First-principles data

r2SCAN+rVV10 run on PtBrCl₂ (C2/m) finished: theoretical band gap = 0.38 eV
r2SCAN run on MgAlGe (P4/nmm) finished: volume per atom = 18.8 Å^3/atom
r2SCAN run on Li₂PtSb (F4̄3m) finished: theoretical density = 8.75 g cm⁻³, E_hull (compound itself excluded from the hull) = -21 meV per atom, E_coh = 3.57 eV/atom, density of states at the Fermi level = 0.30 per eV per atom
r2SCAN+rVV10, from the Fermi surface run on Sr₄In₂N (I4₁/amd) finished: mean plasma frequency = 2.06 eV
r2SCAN+rVV10 run on Li2BaCaBi2 (P-3m1) finished: effective hole mass mh* along the direction of largest mass = 0.46 m_0, splitting between the top two valence bands at the VBM = 0.28 eV, minimum energy separation to the next conduction band for states near the CBM = 1.24 eV, smallest separation ΔE_min to the next band for near-edge hole states = 0.19 eV, averaged effective mass of the heavier carrier type (electron or hole) = 0.40 m_0, e–h directional contrast = 17.9
r2SCAN+rVV10 run on W₃Se₂S₄ (P6̄2m) finished: theoretical density = 7.41 g cm⁻³, E_hull (compound itself excluded from the hull) = 26 meV per atom, E_coh = 5.56 eV/atom
r2SCAN+rVV10 run on Li3SbSe3 (P213) finished: formation energy = -0.93 eV/atom
r2SCAN+rVV10 run on AgSbS2 (Fd-3m) finished: theoretical density = 5.82 g cm⁻³, E_hull (compound itself excluded from the hull) = 48 meV per atom, E_coh = 3.24 eV/atom [experiment: AgSbS2 (miargyrite, C2/c): density 5.25 g/cm³ (specific gravity of mineral)]
r2SCAN+rVV10 run on Hf₂CuGaSb₂ (P4̄m2) finished: formation energy = -0.23 eV/atom
r2SCAN+rVV10 run on KIn₄Cl₅ (I4̄) finished: formation energy = -1.24 eV/atom
PBEsol run on Sc3SnB (Pm-3m) finished: average linear CTE at 300 K from full quasi-harmonic PBEsol calculations = 9.4 ×10⁻⁶ K⁻¹, magnitude ratio of negative to positive mode contributions to the CTE at 300 K (PBEsol) = 0.0 %
HSE06 run on Pb2OIF (Cmme) finished: theoretical band gap = 3.09 eV
r2SCAN run on NaAcTi₂O₆ (Amm2) (remark: without LO-TO splitting) finished: highest phonon wavenumber at q = 0 (without LO–TO splitting) = 790 cm-1
r2SCAN+U run on Li₂NiMnO₄ (P2/c) finished: formation energy = -1.95 eV/atom
Boltzmann equation in PET-MAD, on a structure that the potential relaxed and DFT didn't run on BiAsO3 (P41), temperature: 300 finished: off-diagonal share of the lattice thermal conductivity at 300 K in an MLIP-based BTE calculation = 27 %, fraction of the scattering of heat-carrying phonons arising from four-phonon (4ph) processes at 300 K in a Boltzmann transport calculation with a machine learning interatomic potential (MLIP) = 9 %, MLIP-BTE mean free path Λ50 at 50% thermal conductivity accumulation at 300 K = 14.2 nm
an independent-particle absorption spectrum (r2SCAN+rVV10, shifted to HSE06's gap) run on Be₇P₂Se₄ (P6₃/mmc) finished: high-frequency dielectric constant ε∞ in the independent-particle approximation = 6.51, Δn(ω→0) in the IPA = 0.010, long-wavelength refractive index (IPA) = 2.55, variation of the optical absorption onset with polarisation = 0.12 eV, theoretical energy of the absorption threshold above the fundamental gap = 1.50 eV